{"formula": "c-ZrO2 (111) slab in vacuum (Fm-3m, 5 cation layers)", "case": "unpassivated, symmetry enforced", "xc": "LDA on r2SCAN+rVV10 geometries", "remark": "not checked against measurements; keeps its phase only while its symmetry is held", "surface formation energy (mean of both faces) [J/m²]": 1.26, "E_rel (reference: bulk monoclinic P21/c) [meV per cation]": 447.2, "magnitude of the vacuum-level offset between the two faces [eV]": 0.00}
{"formula": "free-standing (101)-cut membrane of rutile-structured TiO2 (P42/mnm) comprising 6 cationic layers", "case": "2×1 cell, with 2 × (O replaced by 2 F) on each face per 50 Å² cell", "xc": "LDA on r2SCAN+rVV10 geometries", "remark": "not checked against measurements", "surface formation energy (mean of both faces, relative to the crystal and free HF and H2O at 0 K) [J/m²]": 0.03, "surface reaction energy for HF on the bare film, per O swapped for 2 F with H2O eliminated (negative if downhill) [eV]": -2.089, "magnitude of the vacuum-level offset between the two faces [eV]": 0.00}
{"formula": "a free-standing (110) film of 8 cation layers cut from polar orthorhombic (Pca21) HfO2", "case": "polar axis c, with 1 HCl taken up on each face per 36 Å² cell", "xc": "r2SCAN+rVV10", "remark": "not checked against measurements", "surface formation energy (mean of both faces, relative to the crystal and free HCl at 0 K) [J/m²]": 0.80, "energy with respect to the bulk monoclinic (P21/c) phase and isolated HCl at 0 K [meV per cation]": 272.3, "parent-crystal ΔE vs. bulk monoclinic (P21/c) [meV per cation]": 44.8, "[E(slab + n HCl) − E(bare slab) − n E(HCl)]/n [eV]": -2.902}
{"formula": "unsupported 4-cation-layer Hf0.5Zr0.5O2 (111) slab cleaved from the centrosymmetric orthorhombic Pbcn phase", "case": "indexing cell: 4.9 × 5.7 × 5.2 Å, cation order: alternating Hf/Zr planes, adsorbates: none", "xc": "r2SCAN on r2SCAN+rVV10 geometries", "remark": "not checked against measurements; it may have no barrier to the lower form; only metastable", "surface formation energy (mean of both faces) [J/m²]": 1.40, "E_rel (reference: bulk monoclinic P21/c) [meV per cation]": 636.8, "magnitude of the vacuum-level offset between the two faces [eV]": 0.12}